crystal	case	theory	remark	Y Bader charge (ground state) [e]	final-state partial charge on Y from Bader analysis, including the charge of the core hole [e]
fluorinated bixbyite Y2O3(111) surface (3.1 bridging F/nm²)	surface Y atom (bonded to 5 O and F, and to O of the adsorbate; 1.2 Å below the adsorbate-free surface's top heavy atom) beside reacted MoO2Cl2 (split into ClMoO2 (on O and Y) and Cl (on Y)), adsorbate coverage of 0.52 per nm²	r2SCAN on r2SCAN+rVV10 geometries	other products may be lower	2.22	2.54